Simulation summary

1. ε-Fe2N-type W2C, dilute Ru dopant: DFT (r2SCAN) (remark: it replaces W) solution energy referenced to the solute chemical potential at saturation 0.62 eV, ΔV on adding the solute -0.8 Å³ per solute atom
2. hexagonal TiS(10-10) surface in P-6m2, No. 187, S termination above Ti: DFT (r2SCAN) vacuum work function 5.03 eV
3. orthorhombic Si2(CN2)N2 in Aea2, No. 41, Al_{Si}: hybrid DFT (HSE06) (remark: further charges may be stable) full width at half maximum of the emission band at 300 K for electron capture at charge 0 0.55 eV
4. GdVO4 in I41/a, (110) surface, ending in half a plane of O over half a plane of O and GdV, from the bulk band edges: hybrid DFT (HSE06) E_vac − E_VBM 8.38 eV